First-principles data

monoclinic CoNi7Ti4 in P2/m by PET-OMat-S (machine-learned potential) (remark: doubtful: the cell and its end members may not have kept one structure) → E_mix (ref. TiCo2 and TiNi2, both Fd-3m) -2.396 meV/atom